DFT results

amorphous InGaZnO4 of low density (5.53 g/cm³), O atom (bonded to 1 Ga and 2 Zn; 2.49 Å from the defect) at an O vacancy holding two H (charge 0; as two H on metals; the missing O was bonded to 2 In and 2 Zn; nearest metals In at 2.0 Å, Zn at 2.2 Å, In at 2.3 Å, Zn at 2.5 Å and Zn at 3.5 Å)
functional: LAK on r2SCAN geometries
remark: such values missed their lab check; a learned potential made the glass
quadrupole coupling C_Q of ¹⁷O: 4.97 MHz